DFT results

r2SCAN+rVV10, against HSE06's band edges predicts that S on Cl's site in Sr2TeCl2 (P-3m1) has an acceptor transition level of the dopant relative to the valence-band maximum of 1.02 eV and a depth of the defect's deepest level from the nearer band edge of 1.02 eV. r2SCAN+rVV10, against HSE06's band edges gives Be on B's site in BPSe2S2 (P1) an acceptor transition level of the dopant relative to the valence-band maximum of 0.50 eV and a depth of the defect's deepest level from the nearer band edge of 0.50 eV. r2SCAN, against HSE06's band edges predicts that Li on Mg's site in Mg8Os3SiH18 (Cmmm) has an acceptor transition level of the dopant relative to the valence-band maximum of 0.12 eV and a depth of the defect's deepest level from the nearer band edge of 0.12 eV. r2SCAN+rVV10, against HSE06's band edges gives the Te$_\text{I}$ defect in orthorhombic CuI (Pbam) an acceptor transition level of the dopant relative to the valence-band maximum of 0.98 eV and a depth of the defect's deepest level from the nearer band edge of 0.98 eV.